DFT (r2SCAN) predicts that Sr2MgRhO6 (No. 87) has an average rhodium spin moment with its induced spin polarisation included of 2.81 μB.
DFT (r2SCAN) gives Y8FeGa2 (No. 12) an average iron spin moment with its induced spin polarisation included of 1.97 μB.
r²SCAN+rVV10 predicts that MnS2 (manganese disulfide) (No. 12) has an average manganese spin moment with its induced spin polarisation included of 3 μB.
DFT (r2SCAN) predicts that Na3Mn2InS6 (P-1) has an average manganese spin moment with its induced spin polarisation included of 3.95 μB.
r²SCAN+U gives K3Cr(OH)6 (No. 167) an average chromium spin moment with its induced spin polarisation included of 3 μB.
r²SCAN+U predicts that CsNiScF6 (No. 74) has an average nickel spin moment with its induced spin polarisation included of 2 μB.
r²SCAN+rVV10 predicts that Rb3Bi2ZrTe6 (No. 12) has an average zirconium spin moment with its induced spin polarisation included of 1 μB.
DFT (r2SCAN) gives Sc3TiCu4 (No. 123) an average titanium spin moment with its induced spin polarisation included of 1.06 μB.